Q: What does DFT-HSE06 give for a Te atom occupying a Cu lattice site in wurtzite-stannite Cu2HgSiS4 (1 in 8) (remark: doubtful: it includes the strain energy of another functional's geometry)?
A: The substitutional energy is 3.29 eV.

Task: estimate the HSE06+D3(BJ) result for P substituting for Se (next to 3 Zr) in HfZrS2Se2 (space group P2/m) (1 in 8) (remark: doubtful: it includes the strain energy of another functional's geometry).
Answer: substitutional energy 2.59 eV

Task: estimate the DFT-HSE06 result for a Te atom occupying an As lattice site (site 1 of 5) in In5GaAs5Sb (space group Cm, no. 8) (1 in 15) (remark: doubtful).
Answer: substitutional energy 0.80 eV

Task: estimate the r2SCAN+D3(BJ) result for a S atom occupying an O lattice site (site 1 of 2) in barium peroxide (space group Cmce, no. 64) (1 in 16).
Answer: substitutional energy 0.45 eV

Q: What does SOGGA give for a Na atom occupying a Hf lattice site in Hf2ZrIr9 (space group P4/mmm, no. 123) (1 in 4)?
A: The substitutional energy is 5.97 eV.

Task: estimate the DFT-PBEsol result for a Se atom occupying an As lattice site in La2PdZnAs2O2 (space group P-4m2, no. 115) (1 in 8).
Answer: substitutional energy -0.83 eV

Task: estimate the AM05 result for a Nb atom occupying a Ni lattice site in Ni2In3 (space group P-3m1, no. 164) (1 in 12) (remark: doubtful: it includes the strain energy of another functional's geometry).
Answer: substitutional energy 1.87 eV

Task: estimate the DFT-HSE06 result for Mo substituting for Fe in FeAl3Si2 (space group Pbcn) (1 in 4) (remark: doubtful: it includes the strain energy of another functional's geometry).
Answer: substitutional energy -0.02 eV

Task: estimate the MACE-MPA-0 (machine-learned potential) result for a Hg atom occupying an Al lattice site (next to 9 Al and 3 Mo) in MoAl5 (space group R-3c, no. 167) (1 in 40).
Answer: substitutional energy 1.23 eV

Q: What does DFT-r2SCAN give for a Si atom occupying a Sb lattice site (next to 4 Ga) in Ga3Al2P3Sb2 (space group R3m, no. 160) (1 in 8)?
A: The substitutional energy is 0.33 eV.

Task: estimate the r2SCAN+D3(BJ)-ATM result for a Sb atom occupying a Se lattice site (site 1 of 2) in a sheet of Zr3S2Se4 (1 in 12) (remark: doubtful).
Answer: substitutional energy 2.87 eV

Q: What does DFT-r2SCAN give for a Ga atom occupying an Al lattice site (next to 3 As and 1 Sb) in In5Al2As4Sb3 (space group Cm, no. 8) (1 in 6)?
A: The substitutional energy is 0.30 eV.

Q: What does AM05 give for a Cl atom occupying an O lattice site (site 1 of 4) in HfW2RuO8 (space group Cmm2, no. 35) (1 in 16) (remark: doubtful: it includes the strain energy of another functional's geometry)?
A: The substitutional energy is 2.97 eV.

Task: estimate the DFT-r2SCAN result for a Ta atom occupying a Zn lattice site in chalcopyrite zinc tin arsenide (1 in 8).
Answer: substitutional energy 2.24 eV

Task: estimate the DFT-PBEsol result for C substituting for N (next to 4 Al) in Ga2Al3N4P (space group I-4m2) (1 in 20).
Answer: substitutional energy 3.01 eV

Q: What does DFT-r2SCAN give for a Se atom occupying a S lattice site (site 3 of 3) in Zn6S5Te (space group R3, no. 146) (1 in 20)?
A: The substitutional energy is 0.34 eV.

Q: What does DFT-r2SCAN give for Bi substituting for Te in Cu3VS3Te (space group R3m) (1 in 4)?
A: The substitutional energy is 1.81 eV.

Q: What does DFT-PBEsol give for a Mn atom occupying a vanadium lattice site (8-fold site) in V5CAs3 (space group P63/mcm, no. 193) (1 in 20)?
A: The substitutional energy is 0.71 eV.

Task: estimate the DFT-HSE06 result for a substitutional Se impurity (7-fold site) in alpha-boron (space group R-3m, no. 166) (1 in 48) (remark: doubtful: it includes the strain energy of another functional's geometry).
Answer: substitutional energy 5.58 eV

Q: What does DFT-HSE06 give for Br substituting for Te (5-fold site) in Sc3Te4 (space group Cmmm) (1 in 16) (remark: doubtful: it includes the strain energy of another functional's geometry)?
A: The substitutional energy is 0.50 eV.

Task: estimate the DFT-PBEsol result for an As atom occupying a Te lattice site (site 2 of 2) in CaAl2Te4 (space group Cccm, no. 66) (1 in 16).
Answer: substitutional energy 1.42 eV

Q: What does r2SCAN+D3(BJ)-ATM give for a Ta atom occupying a Ba lattice site in K2NiF4-type Ba2ZrO4 (1 in 10)?
A: The substitutional energy is 6.48 eV.

Q: What does MACE-MPA-0 (machine-learned potential) give for a Mo atom occupying a Cr lattice site in Cr2Hf2C3 (space group P-1, no. 2) (1 in 10)?
A: The substitutional energy is 0.28 eV.

Q: What does OFR2 give for a Mo atom occupying a Ta lattice site (site 1 of 2) in Ta2NbVO10 (space group Amm2, no. 38) (1 in 4) (remark: doubtful: it includes the strain energy of another functional's geometry)?
A: The substitutional energy is 2.95 eV.